Computed values

DFT-LDA predicts that ZrIn6 [Fm-3m] has a D(E) averaged from about 0.2 eV below to about 0.2 eV above E_F of 0.495 states/eV per atom.